First-principles data

According to r²SCAN, Lu2MoO6 (space group P2/c) has a V/N of 11.9 Å³ per atom.